Within DD-r²SCAN, N on O's site next to interstitial Cu in alpha-quartz SiO2 in P3221 (in its lowest form at each charge) (remark: the supercell may bias an open shell's anisotropy; not checked against measurements) is found to have a ∂E^f/∂ε<sub>biax</sub>, (001) plane, tensile ε > 0, q = +1, E<sub>F</sub> = VBM of -78 meV/%, a lowest slope of formation energy vs. tensile strain among defect orientations, uniaxial stress along [100], charge +1, Fermi level at the valence band maximum of -44 meV/% and an upper limit over orientations of the formation energy vs. tensile strain slope, uniaxial stress along [100], charge +1, Fermi energy at the valence band edge of -20 meV/%. Within DD-r²SCAN, Au on Hf's site in monoclinic HfO2 in P21/c (in its lowest form at each charge) (remark: the supercell may bias an open shell's anisotropy; not checked against measurements) is found to have a ∂E^f/∂ε<sub>biax</sub>, (001) plane, tensile ε > 0, q = +2, E<sub>F</sub> = VBM of 80 meV/% and a ∂E<sub>form</sub>/∂ε for [100] uniaxial loading with free lateral relaxation, tensile strain positive, charge +2, Fermi energy at the VBM of 74 meV/%. Co on Si's site in Si2N2O in Cmc21 (in its lowest form at each charge) was studied in r²SCAN (remark: the supercell may bias an open shell's anisotropy; not checked against measurements), where its ∂E^f/∂ε<sub>biax</sub>, (001) plane, tensile ε > 0, q = -1, E<sub>F</sub> = VBM equals -159 meV/% and its ∂E<sub>form</sub>/∂ε for [100] uniaxial loading with free lateral relaxation, tensile strain positive, charge -1, Fermi energy at the VBM equals -92 meV/%. A N interstitial (N<sub>i</sub>) in IGZO in P2/m, #10 (cation-ordered phase, lowest-total-energy configuration at each defect charge) was studied in HSE (remark: the supercell may bias an open shell's anisotropy; not checked against measurements), where its ∂E^f/∂ε<sub>biax</sub>, (001) plane, tensile ε > 0, q = +2, E<sub>F</sub> = VBM equals 43 meV/% and its ∂E<sub>form</sub>/∂ε for [100] uniaxial loading with free lateral relaxation, tensile strain positive, charge +2, Fermi energy at the VBM equals -75 meV/%. C substituting for N (CN) in β-silicon nitride in P6<sub>3</sub>/m, #176 (energetically preferred configuration in each charge state) was studied in DD-r²SCAN (remark: the supercell may bias an open shell's anisotropy; not checked against measurements), where its slope of the defect formation energy versus biaxial strain in the (001) plane (tensile positive) for charge state 0 equals -185 meV/% and its dE_f/dε (uniaxial stress ∥ [100], tensile ε > 0, q = 0) equals -53 meV/%. Within DD-r²SCAN, Cd substituting for In (CdIn) in c-indium oxide (energetically preferred configuration in each charge state) (remark: the supercell may bias an open shell's anisotropy; not checked against measurements) is found to have a minimum dE_f/dε over defect orientations for biaxial tensile strain in the (001) plane, charge state 0 of -41 meV/%, a max. slope of formation energy vs. (001) biaxial tensile strain across orientational variants of the defect, charge 0 of -20 meV/%, a strain derivative of the defect formation energy for uniaxial stress along [110] (tensile strain positive), charge state 0, minimum over defect orientations of -26 meV/% and a highest slope of formation energy vs. tensile strain among defect orientations, uniaxial stress along [110], charge 0 of 12 meV/%. Within r²SCAN, an oxygen divacancy (VO–VO) in C-type yttrium oxide (energetically preferred configuration in each charge state) (remark: the supercell may bias an open shell's anisotropy; not checked against measurements) is found to have a lowest (most negative or least positive) strain derivative of the formation energy among defect orientations, (001) biaxial tension, charge state -1, Fermi level at the valence band maximum of -61 meV/%, a largest (most positive) strain derivative of the formation energy among defect orientations, (001) biaxial tension, charge state -1, Fermi level at the valence band maximum of -28 meV/%, a lowest slope of formation energy vs. tensile strain among defect orientations, uniaxial stress along [110], charge -1, Fermi level at the valence band maximum of -24 meV/% and an upper limit over orientations of the formation energy vs. tensile strain slope, uniaxial stress along [110], charge -1, Fermi energy at the valence band edge of -1 meV/%. Within HSE, Ni substituting for Zr (NiZr) in monoclinic zirconia in P2<sub>1</sub>/c, #14 (energetically preferred configuration in each charge state) (remark: the supercell may bias an open shell's anisotropy; not checked against measurements) is found to have a ∂E^f/∂ε<sub>biax</sub>, (001) plane, tensile ε > 0, q = -1, E<sub>F</sub> = VBM of 57 meV/% and a ∂E<sub>form</sub>/∂ε for [100] uniaxial loading with free lateral relaxation, tensile strain positive, charge -1, Fermi energy at the VBM of -20 meV/%. Zn substituting for Ge (ZnGe) in rutile germanium dioxide in P4<sub>2</sub>/mnm, #136 (energetically preferred configuration in each charge state) was studied in HSEsol (remark: the supercell may bias an open shell's anisotropy; not checked against measurements), where its slope of the defect formation energy versus biaxial strain in the (001) plane (tensile positive) for charge state 0 equals -160 meV/% and its dE_f/dε (uniaxial stress ∥ [100], tensile ε > 0, q = 0) equals -42 meV/%. Within DD-r²SCAN, the vacancy–Li complex (VO–LiGa) in beta-gallium oxide (energetically preferred configuration in each charge state) (remark: the supercell may bias an open shell's anisotropy; not checked against measurements) is found to have a ∂E^f/∂ε<sub>biax</sub>, (001) plane, tensile ε > 0, q = +2, E<sub>F</sub> = VBM of -115 meV/% and a ∂E<sub>form</sub>/∂ε for [100] uniaxial loading with free lateral relaxation, tensile strain positive, charge +2, Fermi energy at the VBM of -28 meV/%. A Mo interstitial (Mo<sub>i</sub>) in α-alumina (energetically preferred configuration in each charge state) was studied in HSE (remark: the supercell may bias an open shell's anisotropy; not checked against measurements), where its ∂E^f/∂ε<sub>biax</sub>, (001) plane, tensile ε > 0, q = +1, E<sub>F</sub> = VBM equals -331 meV/%, its lowest slope of formation energy vs. tensile strain among defect orientations, uniaxial stress along [100], charge +1, Fermi level at the valence band maximum equals -128 meV/% and its upper limit over orientations of the formation energy vs. tensile strain slope, uniaxial stress along [100], charge +1, Fermi energy at the valence band edge equals -106 meV/%. Within HSE, Y substituting for Zr (YZr) in zircon (ZrSiO<sub>4</sub>) (energetically preferred configuration in each charge state) (remark: the supercell may bias an open shell's anisotropy; not checked against measurements) is found to have a ∂E^f/∂ε<sub>biax</sub>, (001) plane, tensile ε > 0, q = +1, E<sub>F</sub> = VBM of -150 meV/%, a lowest slope of formation energy vs. tensile strain among defect orientations, uniaxial stress along [100], charge +1, Fermi level at the valence band maximum of -77 meV/% and an upper limit over orientations of the formation energy vs. tensile strain slope, uniaxial stress along [100], charge +1, Fermi energy at the valence band edge of -67 meV/%. Within HSE, the vacancy–Al complex (VO–AlZr) in ordered Hf<sub>0.5</sub>Zr<sub>0.5</sub>O<sub>2</sub> in Pc, #7 (atomically ordered alloy, global-minimum geometry for each charge state q) (remark: the supercell may bias an open shell's anisotropy; not checked against measurements) is found to have a slope of the defect formation energy versus biaxial strain in the (001) plane (tensile positive) for charge state 0 of 75 meV/% and a dE_f/dε (uniaxial stress ∥ [100], tensile ε > 0, q = 0) of 8 meV/%. Within HSE, Si on Sn's site in rutile SnO2 in P42/mnm (in its lowest form at each charge) (remark: the supercell may bias an open shell's anisotropy; not checked against measurements) is found to have a ∂E^f/∂ε<sub>biax</sub>, (001) plane, tensile ε > 0, q = +1, E<sub>F</sub> = VBM of 125 meV/% and a ∂E<sub>form</sub>/∂ε for [100] uniaxial loading with free lateral relaxation, tensile strain positive, charge +1, Fermi energy at the VBM of 26 meV/%. Tc substituting for Mg (TcMg) in magnesium oxide (energetically preferred configuration in each charge state) was studied in r²SCAN (remark: the supercell may bias an open shell's anisotropy; not checked against measurements), where its ∂E^f/∂ε<sub>biax</sub>, (001) plane, tensile ε > 0, q = +2, E<sub>F</sub> = VBM equals -82 meV/% and its ∂E<sub>form</sub>/∂ε for [110] uniaxial loading with free lateral relaxation, tensile strain positive, charge +2, Fermi energy at the VBM equals -39 meV/%. An oxygen–hafnium divacancy (VO–VHf) in hafnon (hafnium silicate) (energetically preferred configuration in each charge state) was studied in HSE (remark: the supercell may bias an open shell's anisotropy; not checked against measurements), where its ∂E^f/∂ε<sub>biax</sub>, (001) plane, tensile ε > 0, q = -3, E<sub>F</sub> = VBM equals -101 meV/%, its lowest slope of formation energy vs. tensile strain among defect orientations, uniaxial stress along [100], charge -3, Fermi level at the valence band maximum equals -61 meV/% and its upper limit over orientations of the formation energy vs. tensile strain slope, uniaxial stress along [100], charge -3, Fermi energy at the valence band edge equals -36 meV/%. Within HSE, interstitial H next to interstitial H in Cu2O in Pn-3m (in its lowest form at each charge) (remark: the supercell may bias an open shell's anisotropy; not checked against measurements) is found to have a lowest (most negative or least positive) strain derivative of the formation energy among defect orientations, (001) biaxial tension, charge state +1, Fermi level at the valence band maximum of -48 meV/%, a largest (most positive) strain derivative of the formation energy among defect orientations, (001) biaxial tension, charge state +1, Fermi level at the valence band maximum of -13 meV/%, a lowest slope of formation energy vs. tensile strain among defect orientations, uniaxial stress along [110], charge +1, Fermi level at the valence band maximum of -28 meV/% and an upper limit over orientations of the formation energy vs. tensile strain slope, uniaxial stress along [110], charge +1, Fermi energy at the valence band edge of 10 meV/%.